## bare tetragonal SrTiO3(001), TiO2-ended, ordered monolayer of the sulfonic acid C18H38O3S (R-SO3H → RSO3* + H*, R = octadecyl, H* on a surface anion), 2.2 molecules per nm², 2 per cell
optB88-vdW on rev-vdW-DF2 geometries results
remark: not checked against measurements
reaction energy per molecule relative to the uncoated surface and gas-phase molecules (negative = favorable): -4.67 eV

## fluorinated α-Al2O3(0001), with 10.2 F per nm², reaction Al* + 3 F* + 2 H2O(g) → Al vacancy + AlF(OH)2(g) + 2 HF(g) at a top Al atom (originally bonded to 3 F and 3 O), in a rebuilt form of the surface, 1.37 nm² cell
RPBE//r2SCAN+rVV10 results
remark: r2SCAN+rVV10 missed its lab check on which materials etch; the surface has many rebuilt forms, and lower ones may exist
net reaction energy per atom removed: 3.73 eV

## polar Pca2₁ ZrO₂ with cation-site fractions of 6.25% Ge and 6.25% Ti, cell relaxed to zero stress, single Zr₂₈Ge₂Ti₂O₆₄ SQS, all units switched together through Pbcm, oxygen penetrating the cation planes
r2SCAN+rVV10 results
remark: this method missed its lab check; the polar phase is strongly distorted; real films switch at far lower fields
intrinsic coercive field from max. dE/dP along the path, forward switching: 12.8 MV/cm
ideal coercive field from the steepest point of the switching energy profile, backward: 13.0 MV/cm

## amorphous GeSe, reaction Ge-Se + H2O → Ge-OH + H-Se of one molecule with one Ge-Se bond, at one 2.47 Å bond picked as typical, with the attacked Ge bonded to 2 Se and 2 Ge, and the leaving Se to 3 Ge at angles of 111° and 116° to the bond
r2SCAN+rVV10 results
remark: this method missed its lab check on reaction energies; a learned potential made the glass
overall reaction energy from the free gas molecule and guest-free glass to the product (negative if downhill): 1.00 eV

## surface-hydroxylated m-HfO₂(-111) (2.3 OH_t and 2.3 OH_br per nm²), F atom (bonded to Hf of the surface) of intact adsorbed SF4, coverage 0.76 × 10¹⁴ cm⁻²
r2SCAN ΔSCF on r2SCAN+rVV10 geometries results
remark: its lab check passed, but had no case like this; partly dissociated, with a bond stretched by over 18%; at best metastable, as a reacted form is lower
F 1s binding energy (referenced to the vacuum level of the adsorbate-free surface, calibrated to one measured line): 689.44 eV

## amorphous In-Ga-Zn oxide (In:Ga:Zn = 2:1:3), O atom (bonded to 2 In and 1 Ga; 3.54 Å from the defect) at an O vacancy (charge 0; the missing O was bonded to 3 In and 1 Zn; nearest metals In at 1.7 Å, Zn at 1.9 Å, In at 2.5 Å, In at 2.6 Å and In at 3.2 Å)
r2SCAN results
remark: such values missed their lab check; a learned potential made the glass; includes a lasting rearrangement of the glass
¹⁷O quadrupolar coupling constant C_Q: 5.06 MHz
quadrupolar asymmetry parameter ηQ: 0.63

## rutile titania [P4₂/mnm], vacancy–magnesium complex (VO–MgTi), charge +1, spin 1/2, about C1 symmetry, nucleus: O with 3 Ti at 1.92 to 2.10 Å, 2.59 Å from the atom with the most spin
r2SCAN on HSE06 geometries results
remark: this charge is never the stable one; the sign means little, as η is near 1
oxygen-17 quadrupole coupling constant (QCC): -1.57 MHz

## Si(110), with one H on each top Si atom, then modified (H replaced by F: 0.8 per nm²), recoil ejection of F from the surface, kick along the outward normal to the F atom, which has 1 F-Si bond to the surface and is outermost, 1.25 nm² cell at 0 K
PBEsol on r2SCAN geometries results
remark: the same calculation in r2SCAN missed its lab check on differences between elements' cohesive energies
single-point removal energy of neutral F with no geometry optimization: 6.17 eV